First-principles data

1. (101) surface of α-cristobalite SiO2 with a single-silanol density of 4.9 nm⁻², surface O atom (bonded to Si, and to Si of the adsorbate; level with the adsorbate-free surface's top heavy atom) beside the adsorbed product of the step O-H* + SiMe2(NMe2)2 → O-SiMe(NMe2)2* + CH4, coverage 0.61 per nm²: r2SCAN+rVV10 (remark: the product may have lower forms) O-Si bond distance 1.60 Å, bond length between surface O and adsorbate Si 1.64 Å